Formula, Case, Theory, Remark, Log10 of the uptake rate on oxidised Cu over that on SiO2 (250 °C)
Cu₂O(100) model of Cu native oxide with 5.6 bridging OH nm⁻² compared with amorphous SiO₂ with 4.1 OH nm⁻², "initial uptake of MoCl5 after the inhibitor (dimethylamino)trimethylsilane (100 Pa; a layer with a one-molecule gap in each cell wherever it stays), gas-phase precursor at a pressure of 10 Pa", transition-state theory on rev-vdW-DF2//r2SCAN+rVV10 (no better than guessing on published processes), "this method missed its lab check on sticking probabilities; first steps on ideal surfaces, not a film's selectivity; one patch of a glass that a learned potential made; the slab has a lower form; this approach missed its lab check on selectivity; uptake on oxidised Cu may be too high", 8.4